With r2SCAN+rVV10, we obtain for B-doped rutile TiO2 with 2 B replacing Ti and 1 O vacancy per 8 formula units (most favorable arrangement found, P1 symmetry, no external stress) (remark: not checked against measurements; the rutile cell is probably only metastable) a normalised weight w_O at the valence band edge of 0.97, a proportion of the conduction band edge derived from titanium states of 0.95 and a proportion of the conduction band edge derived from oxygen states of 0.05.